Within harmonic transition-state theory on rev-vdW-DF2, the reaction AlF2* → AlF* + F* on Mo(321) (remark: this method missed its lab check on barriers) is found to have a decadic logarithm of the forward rate coefficient in s⁻¹ at 200 °C of 11.4, a decadic logarithm of the forward rate coefficient in s⁻¹ at 300 °C of 11.6, a decadic logarithm of the forward rate coefficient in s⁻¹ at 400 °C of 11.7 and a log₁₀(k_−1/s⁻¹), reverse step, per site with θ = 1 for each reacting adsorbate, T = 300 °C of 8.9.

Within HSE06-D3(BJ)//r2SCAN+rVV10, the reaction Al* + 3 F* + 2 THF(g) → Al vacancy + AlF3(THF)2(g) at a top Al atom (originally bonded to 5 F) on α-AlF3(01-12) at its fivefold site (1.92 nm² cell) (remark: not checked against measurements) is found to have a net reaction energy per atom removed of 2.88 eV.

Within optB88-vdW//rev-vdW-DF2, Si-terminated C54-TiSi2(111) with an adlayer of CH3O (1.36 nm² cell) (remark: not checked against measurements) is found to have an average formation energy per adsorbate at a coverage of 0.7 nm⁻², relative to gas-phase CH4, H2O and H2 of 0.04 eV.

ZnO:Be (4.17 cat%), layered hexagonal structure with the layers fixed flat (stress-free, one quasi-random Zn46Be2O48 cell) was studied in r2SCAN+rVV10 (remark: not checked against measurements), where its ΔE vs. wurtzite (B4) equals 128.1 meV per formula unit.

The reaction Mg-O + H2O → Mg-OH + H-O of one molecule with one Mg-O bond in amorphous CaMgSi2O6 (at one 2.01 Å bond picked as typical, with the attacked Mg bonded to 6 O, and the leaving O to 1 Si, 2 Mg and 1 Ca at angles of 100°, 110° and 126° to the bond) was studied in r2SCAN+rVV10 (remark: a learned potential made the glass; other bonds change too), where its ZPVE contribution to the reactant-complex energy (w.r.t. the infinitely separated molecule and glass) equals 0.14 eV.

Within r2SCAN+rVV10//rev-vdW-DF2, hydrogenation of the surface acac ligand to Hacac* by N2H4*, leaving NH2NH*, on Rh(111) (Hacac: acetylacetone (enol), acac: acetylacetonate) (remark: not checked against measurements; the slab's lower magnetic state isn't used) is found to have an energy of reaction with all species adsorbed separately of -0.32 eV.

Within ωB97M-V with measured sublimation enthalpies and rev-vdW-DF2's formation energy of the solid, the reaction MoCl5(gas) + 13/2 SiH2I2(gas) ⟶ MoSi2(solid) + 5/4 SiCl4(gas) + 13/4 SiI4(gas) + 13/2 H2(gas) (remark: this method missed its lab check) is found to have an enthalpy change of the reaction at 298 K of -6.66 eV.

Within rev-vdW-DF2 on r2SCAN+rVV10 geometries, one N2 molecule in Si4O5N2 (amorphous) (at one cell's bottleneck, in a ring of 6 Si, 3 N and 3 O atoms, centred 2.06 Å from the nearest atom of the undisturbed glass, closest contact N to N 2.38 Å) (remark: not checked against measurements; a learned potential made the glass) is found to have an activation energy of permeability (peak of the lowest-barrier path across the glass, gas-phase reference) of 2.78 eV and a diffusion barrier (highest point on the lowest-barrier path through the glass, relative to the lowest-energy site) of 2.82 eV.

Within r2SCAN+rVV10, a slab model of the tetragonal HfO2 (001) surface (P42/nmc, free-standing, 4 cation layers) (indexed on a 3.6 × 3.6 × 5.2 Å cell, bare) (remark: not checked against measurements; it may have no barrier to the lower form; only metastable) is found to have a distance between cation planes 1 and 2, counting inward from the surface (average of top and bottom faces) of 2.628 Å and a distance between cation planes 2 and 3, counting inward from the surface (average of top and bottom faces) of 2.618 Å.

a single interstitial Ir atom in a-W4N (relaxed from the largest voids, mean over sites) was studied in r2SCAN (remark: not checked against measurements; a learned potential made the glass), where its solution energy with respect to elemental bulk Ir equals 0.07 eV.

Si3H8 adsorbed on hydroxylated α-cristobalite SiO2(101) with 4.9 single Si–OH groups per nm² (coverage 0.61 per nm², intact) was studied in HSE06-D3//r2SCAN+rVV10 (remark: the same calculation in r2SCAN+rVV10 missed its lab check), where its ΔE_ads (negative means binding) equals -0.61 eV.

Within rev-vdW-DF2//r2SCAN+rVV10, the reaction HfCp(OMe)3 → Hf(C5H5)(OMe)2* + OMe* (HfCp(OMe)3 = (cyclopentadienyl)trimethoxohafnium) on amorphous TiO2 with 4.1 OH per nm² (1.46 nm² cell) (remark: not checked against measurements; one patch of a glass that a learned potential made) is found to have a reaction energy with the products still adsorbed, referenced to the separated reactants of -1.43 eV.

the reaction CHCHCCHO* + O* → CHCHCCO* + OH* on Cu(111) was studied in optB88-vdW//rev-vdW-DF2 (remark: not checked against measurements), where its energy of reaction with all species adsorbed separately equals -0.18 eV.

Within rev-vdW-DF2, a rhombohedral-stacked MoS2 bilayer in the AbA BcB configuration (under a vertical pressure of 1 GPa, sites lettered from the bottom, anions in capitals) (remark: not checked against measurements) is found to have an out-of-plane potential difference (top minus bottom, in vacuum) of -77.8 mV, an interlayer shear mode frequency in the rigid-layer approximation of 26.4 cm⁻¹, a wavenumber of the rigid-layer breathing mode of 43.8 cm⁻¹, a valence band splitting at the K point (top two bands) of 85 meV and a change in average atomic-site electrostatic potential from the bottom layer to the top layer of -75.4 mV.

Within optB88-vdW//rev-vdW-DF2, CH3C* on Al/Sc-terminated Al3Sc(111) (1.16 nm² cell) (remark: not checked against measurements; the surface itself rearranges; lies above a mixture of thinner and denser layers in rev-vdW-DF2) is found to have a mean formation energy per adsorbate at 7.7 per nm², against CH4(g) and H2(g) of 1.96 eV.

Within r2SCAN+rVV10, a parallel bilayer of SnS2 in AbC BcA stacking (sites lettered from the bottom, anions in capitals) (remark: not checked against measurements) is found to have a relative energy with respect to AbC AbC stacking of 7.21 meV per unit cell.

hexagonal IrLi (space group No. 187) (r2SCAN structure) was studied in LAK + Boltzmann transport with a constant relaxation time (remark: the same calculation in r2SCAN missed its lab check on Hall coefficients for a constant mean free path; so anisotropic that a polycrystal's value can lie far from the mean; numerically unsure, as it hardly conducts in one direction), where its weak-field ordinary Hall coefficient at 295 K with the magnetic field along the a axis equals 4.74 ×10⁻¹⁰ m³/C, its low-field ordinary Hall coefficient RH at 295 K for B ∥ c equals 1.68 ×10⁻¹⁰ m³/C and its ordinary RH at 295 K (low-field limit, directional average, negative if electron-like) equals 3.72 ×10⁻¹⁰ m³/C.

Within RPBE//rev-vdW-DF2, the reaction Co(acac)3(g) + 15/2 H2(g) → Co(s) + 6 CO(g) + 9 CH4(g) (acac: acetylacetonate) (remark: this method missed its lab check, putting depositions too far uphill) is found to have a reaction energy from total electronic energies of -2.83 eV, a ΔG at 200 °C with each gas at 1 bar of -8.01 eV, a ΔG at 300 °C with each gas at 1 bar of -9.15 eV and a ΔG at 400 °C with each gas at 1 bar of -10.25 eV.

Within r2SCAN ΔSCF on r2SCAN+rVV10 geometries, a surface Al atom (bonded to 6 Al, and to C of the adsorbate; 0.7 Å above the adsorbate-free surface's top heavy atom) beside reacted GaMe3 (split into C2H6Ga (on Al) and CH3 (on Al)) on pristine Al(111) (coverage 0.91 per nm²) (remark: its lab check passed, but had no case like this; other products may be lower) is found to have an Al 2p3/2 core-level binding energy (CLBE, Fermi-level reference, aligned to one measured peak) of 72.54 eV, a ΔBE(Al 2p3/2) vs. the substrate peak of -0.11 eV, an initial-state Al 2p3/2 chemical shift referenced to the substrate signal of -0.19 eV and a final-state term of ΔEB(Al 2p3/2) relative to the substrate peak of 0.08 eV.

Cu substituting for one Ir atom at a depth of 4.4 Å in Al/Ir-terminated IrAl(110) was studied in BEEF-vdW on rescaled rev-vdW-DF2 geometries (remark: the same calculation in rev-vdW-DF2 missed its lab check on pure metals), where its Cu-for-Ir substitution energy vs. solid copper and iridium equals 1.54 eV.

Within ωB97M-V//ωB97X-D3(BJ), the gas-phase dissociation SiEt(NMe2)⁺ → SiEt⁺ + NMe2 (remark: not checked against measurements) is found to have a dissociation energy (T = 0 K) of 3.12 eV.

Within DD-r2SCAN, Ga on the Zn site neighboring the O vacancy (GaZn–VO) in monoclinic ZnGaInO4 (space group No. 10) (with its cations ordered, on the O site with 2 Ga + 2 Zn neighbours at a mean 1.99 Å, net spin 1 μB at charge +2 and 0 μB at charge +1, in a metastable form at charge +2) (remark: one charge is never the lowest (negative U); the pair isn't bound at some charges; such values missed their lab check) is found to have an E(q = +2, Req of q = +1) − E(q = +2, Req of q = +2) of 1.38 eV, a S (q = +2, from the q = +1 geometry) of 63, a ħω_eff, charge state q = +2, along the +2/+1 configuration coordinate of 19 meV, an E(q = +1, Req of q = +2) − E(q = +1, Req of q = +1) of 1.19 eV, a S (q = +1, from the q = +2 geometry) of 49 and a ħω_eff, charge state q = +1, along the +2/+1 configuration coordinate of 20 meV.

Within optB88-vdW//rev-vdW-DF2, the reaction Ru(Me-amd)* + O* → Ru* + CH3NC(CH3)(O)NCH3* on Ru(10-15) (Me-amd: N,N'-dimethylacetamidinate) (remark: the same calculation in rev-vdW-DF2 missed its lab check; the saddle has no imaginary mode on a rigid slab; the saddle is only one stage's, and another may be higher; the barrier may be too low, as DFT didn't follow the whole path; DFT didn't follow the whole path) is found to have a transition-state energy relative to the separately adsorbed reactants of 2.51 eV.

Within HSE06 on r2SCAN geometries, a Ga atom (neighbours O at 1.81, 1.82, 1.85 and 1.91 Å; nearest metal Zn at 3.08 Å; 3.66 Å from the defect) at an O vacancy (charge +1; the missing O was bonded to 1 Ga and 2 Zn; nearest metals Zn at 1.5 Å, Ga at 2.0 Å, Zn at 2.8 Å, Ga at 3.0 Å and Zn at 3.1 Å) in amorphous oxide of Ga and Zn in the atomic ratio 2:1 (remark: not checked against measurements; a learned potential made the glass; this method's Ga and In couplings were 30 to 70% too small in two measured radicals; the isotropic part lacks core polarization; this form is never the stable one in HSE06) is found to have an isotropic hyperfine coupling a_iso of gallium-69 of 42.1 MHz, a ⁶⁹Ga principal HFCC (smallest in magnitude) of 39.7 MHz, a ⁶⁹Ga hyperfine principal value (intermediate in magnitude) of 40.0 MHz and a largest-magnitude principal value of the ⁶⁹Ga hyperfine tensor of 46.7 MHz.